Calculated properties

formula  case  theory  remark  result
Zn-substituted SiGe (F-43m, 3.12% Zn occupancy on the Si site, 7.3×10²⁰ cm⁻³)  ordered alloy, neutral dopants in a periodic supercell, undoped r2SCAN lattice parameters, without SOC  TASK on r2SCAN geometries  not checked against measurements  ΔE_VBM (doped minus undoped, host cores aligned) 0.280 eV; spectral weight PKm(k) of the valence band edge state 84 %; proportion of the VBM wavefunction residing on Zn 5.8 %; doping-induced conduction band edge shift (aligned at the host cores) 0.091 eV; CBM spectral weight 98 %; percentage contribution of zinc to the conduction band minimum (CBM) 0.6 %
the reaction Ta((CH3)3CN)(HN(CH3)2)N* → Ta((CH3)3CN)N* + HN(CH3)2* on N-terminated ε-TaN(10-11)  -  harmonic transition-state theory on RPBE//rev-vdW-DF2  the barrier may be far too high, as the path may not begin at the reactant's lowest pose; the saddle is mainly another motion than the bond's breaking  log10 of the forward rate constant in s⁻¹ at 200 °C 0.9; log10 of the forward rate constant in s⁻¹ at 300 °C 3.1; log10 of the forward rate constant in s⁻¹ at 400 °C 4.7; 300 °C reverse rate constant per site at unit coverages, log10(k/s⁻¹) 2.8
INT2 structure on the aqueous-phase pathway for Si–Ge scission of Si(GeH3)(OH)F-GeH3 (a molecular model of SiGe) by the OH⁻ anion  3 further explicit waters, etchant at 1 mol/L, associative path; at this point: with the bond broken and a new group on the center  ωB97M-V/SMD//B3LYP-D4  -  central Si atomic charge (IAO) 1.61 e; IAO atomic charge on the departing Ge atom -0.36 e
CH3OH* → CH2OH* + H* on Ru(10-15) at a DMBD precoverage of 1.2 nm⁻²  1.69 nm² cell, dmbd: 2,3-dimethylbutadiene  RPBE//rev-vdW-DF2  the clean surface's cell may differ in width  difference in gas-referenced transition-state energy between the covered and clean surfaces (covered − clean) 0.08 eV
oxygen vacancy near the Al2O3/In0.5Ga0.5As(110) interface  5.5 Å into the amorphous Al2O3 from interface 2, the lower (110) face of In0.5Ga0.5As against Al2O3, at a site bonded to 3 Al  hybrid DFT (HSE06)  one site in one model; shallow levels aren't counted  stable charge state for EF from EV to EC in In0.5Ga0.5As 0.00 e
an intermediate of the gas-phase protolysis Ti(N(CH3)2)3Cp + HI → Ti(N(CH3)2)2CpI + HN(CH3)2  singlet, whose only reacting bonds are the old Ti-N and the new H-N  ωB97X-D3(BJ)  -  r(Ti–N) of the scissile bond 2.14 Å; Mayer bond order of the Ti–N bond broken in the reaction 0.57; r(H–I) of the scissile bond 2.32 Å; Mayer bond order of the H–I bond broken in the reaction 0.40; Ti-I internuclear distance for the bond formed in going from reactants to products 4.45 Å; Mayer bond order (MBO) of the Ti–I bond created during the reaction 0.08
interstitial H in amorphous In-Mg-O with an In/Mg atomic ratio of 5/1  N = 145 atoms, sample 6, EF − E_CBM = 0, with respect to ½H2  HISS  a learned potential made the glass; not checked against measurements  formation energy of the energetically most favourable site, charge +1 -1.32 eV; formation energy at the most stable site in charge state -1 (hydride only at charge -1) 0.86 eV
wurtzite AlN with Mg on 37.5% of the cation sites and Mo on 12.5% of the cation sites  stress-free, one quasi-random Al24Mg18Mo6N48 cell, uniform polarization reversal through the layered hexagonal structure  DFT (r2SCAN)  not checked against measurements; an electronic state is unsure; a structure has almost no gap, so the k-mesh may be too coarse; a structure wasn't relaxed in its final electronic state; sensitive to the k-mesh or electronic state  energy barrier to polarisation reversal, ΔEb 42.8 meV per formula unit; reaction energy of polarization switching, E_final − E_initial, without dopant rearrangement 22.8 meV per formula unit
polar orthorhombic (Pca21) Hf0.5Zr0.5O2 with Er on 6.25% of the cation sites and compensating vacancies on 1.56% of the O sites  in-plane cell vectors of the polar phase's (111) plane scaled by -2% biaxial strain, own orientation of lowest energy, one special quasi-random Hf15Zr15Er2O63 cell  HSE06 on r2SCAN+rVV10 geometries  not checked against measurements; 4f levels left out  calculated band gap Eg (counting any defect levels) 4.9 eV
zincite (OZn)  Cr at the Zn position (Cr_Zn), charge +1, spin 3/2, about Cs symmetry, nucleus: Zn with 4 O at 1.95 to 1.99 Å, 3.32 Å from the atom with the most spin, mean of 2 alike  DD-PBE0 on HSE06 geometries  the isotropic part lacks core polarization  isotropic hyperfine coupling constant of ⁶⁷Zn 3.18 MHz; ⁶⁷Zn dipolar hyperfine coupling T (A∥ = a_iso + 2T) 0.23 MHz
amorphous Ga-Zn-O with Ga:Zn = 1:1  Ga atom (with a share of the trapped electrons; neighbours O at 1.83, 1.92 and 1.94 Å; nearest metal Zn at 2.35 Å; 3.32 Å from the defect) at interstitial H (charge -1; as a hydroxyl; nearest metals Zn at 2.5 Å, Ga at 2.6 Å, Ga at 2.6 Å, Zn at 2.7 Å and Zn at 2.9 Å)  DFT (r2SCAN)  such values missed their lab check; a learned potential made the glass; metals trap two of the electrons  NQCC C_Q for Ga-71 -32.5 MHz; EFG asymmetry parameter η 0.14
polar orthorhombic (Pca21) ZrO2 with Ga on 6.25% of the cation sites and compensating vacancies on 1.56% of the O sites  (001) film at -3% biaxial strain, one quasi-random Zr30Ga2O63 cell, uniform polarization reversal with oxygen crossing the cation planes, through Pbcm  DFT (r2SCAN)  not checked against measurements  energy barrier to polarisation reversal, ΔEb 98.5 meV per formula unit; reaction energy of polarization switching, E_final − E_initial, without dopant rearrangement 12.7 meV per formula unit; spontaneous polarisation along c, taken as half the switched charge 69.7 μC/cm2
dissociation of adsorbed Hf(NH3)F2 into adsorbed Hf(NH2)F2 and H on the Hf/N-terminated HfN(100) surface  -  harmonic transition-state theory on RPBE//rev-vdW-DF2  the barrier may be too low, as DFT didn't follow the whole path  log10 of the forward rate constant in s⁻¹ at 200 °C 6.9; log10 of the forward rate constant in s⁻¹ at 300 °C 7.7; log10 of the forward rate constant in s⁻¹ at 400 °C 8.4; 300 °C reverse rate constant per site at unit coverages, log10(k/s⁻¹) -1.8
amorphous HfO2 with 6.7 F atoms/nm²  C atom (bonded to 3 H and Ga; C-Ga 1.94 Å) of intact adsorbed GaMe3, adsorbate coverage of 0.84 per nm²  HSE06 ΔSCF on r2SCAN+rVV10 geometries  not checked against measurements; one small patch, and a learned potential made the glass; the surface is metastable, as it has a lower form  C 1s core-electron binding energy shift (ΔCEBE) from C attached to 3 H and one Ga in gaseous Me3Ga -0.81 eV
interstitial C near the interface of amorphous Al2O3 on amorphous InGaZn4O7  1.8 Å into the amorphous InGaZn4O7 from interface 1, bonded to 3 O at charge +4, bonded to 1 O + 2 Zn at charge 0  hybrid DFT (HSE06)  one site in one model; its depth differs with its charge  total spin magnetic moment (q = +2) 0.00 μB; C–O bond length, the shortest bond of the C atom, in charge state +2 1.257 Å; partial charge of the carbon atom from intrinsic atomic orbitals, charge state +2 0.12 e
Mo(CO)5(ads) → Mo(CO)4(ads) + CO(ads) on Mo/Si-terminated t-MoSi2(110)  -  harmonic transition-state theory on RPBE//rev-vdW-DF2  a ligand is bound by another atom than usual; the barrier may be far too high, as the path may not begin at the reactant's lowest pose; no saddle, as the path falls straight to the products  300 °C reverse rate constant per site at unit coverages, log10(k/s⁻¹) 4.1
TMS-silylated amorphous SiO2 with 2.1 O-SiMe3 and 2.1 OH per nm²  Hf atom (bonded to 4 F, and to 2 O of the surface) of intact adsorbed HfF4, adsorbate coverage of 0.69 per nm²  HSE06 ΔSCF on r2SCAN+rVV10 geometries  its lab check passed, but had no case like this; one small patch, and a learned potential made the glass; the surface is metastable, as it has a lower form; its calibration, in a metal, may not carry over; less sure for a transition metal in a compound  Hf 4f7/2 BE (vs. E_vac of the adsorbate-free surface, one-point calibration to experiment) 22.58 eV
c-BN  pair made of Si at the B position and Be at the B position (Si_B–Be_B), Cs geometry, charge q = 0  HSE06 at r2SCAN's lattice  -  mean Si–N distance (defect Si to 4 N neighbours) 1.680 Å; mean Be–N distance (defect Be to 4 N neighbours) 1.647 Å
a-In–Ga–Zn–O with cation ratio In:Ga:Zn = 2:1:1  O atom (bonded to 1 In, 1 Ga and 1 Zn; 2.97 Å from the defect) at an O vacancy with one H 2.6 Å away (charge -1; as H on metal; the missing O was bonded to 2 In and 2 Zn; the metals nearest to the vacant site are Zn at 1.6 Å, In at 1.9 Å, In at 2.1 Å, Zn at 2.5 Å and Zn at 3.5 Å)  DFT (r2SCAN)  not checked against measurements; a learned potential made the glass; metals trap two of the electrons, and in HSE06 such forms are almost never as stable as charge +1; without the cell's charged background, about 0.2 eV higher per unit of positive charge; with the core hole its sign may differ  O 1s XPS binding energy shift (initial-state approximation) referenced to the mean of all O sites in the defect-free film -0.28 eV; initial-state O 1s core-level binding energy shift relative to the same atom in the defect-free structure 0.10 eV
Si(110) surface with all other surface sites capped by H  reaction Ge2H6(g) → Ge2H5* + H* (dissociative adsorption) at two top atoms that face each other across a trough (bare Si and bare Si), periodic surface cell, 1.25 nm²  HSE06-D3(BJ)//r2SCAN+rVV10  not checked against measurements  energy of adsorption before reaction, with negative values for bound states -0.52 eV; reaction energy with the separated reactants as the zero of energy, to the product -2.86 eV
CH3CH2I adsorbate on Ir(111) precovered with ethylcyclopentadienyl at an areal density of 1.9 nm⁻²  cell cross-section 1.61 nm^2  optB88-vdW//rev-vdW-DF2  the same calculation in rev-vdW-DF2 missed its lab check on clean surfaces  ΔE_ads (negative for stable adsorption) -1.02 eV
gas-phase protolysis MoH2Cp2 + HBr → MoHCp2Br + H2  -  r2SCAN-D4//ωB97X-D3(BJ)  the same calculation in ωB97M-V missed its lab check on transition metals' reaction enthalpies  molar reaction enthalpy ΔrH at T = 298 K -68.5 kJ/mol
amorphous In-Ga-O with In:Ga = 1:5  O atom (bonded to 1 In and 2 Ga at 1.84 to 2.21 Å), defect-free quenched configuration #6  DFT (r2SCAN)  such values missed their lab check; a learned potential made the glass  electric quadrupole coupling constant C_Q of the O-17 nucleus 6.32 MHz; EFG asymmetry parameter η 0.27
aqueous [VO(C2H6O7P2)(H2O)3]  distorted octahedral, doublet, ligand bound by 2 phosphoryl O, protonated at alcohol O and phosphoryl O ×2; ligand, in any protonation state: 1-hydroxyethane-1,1-diphosphonate  B3LYP-D4/C-PCM with no outer waters  -  oxygen–hydrogen bond length for the most positive hydrogen 0.972 Å; ZPE correction 489.0 kJ/mol; vanadium coordination number (CN) 6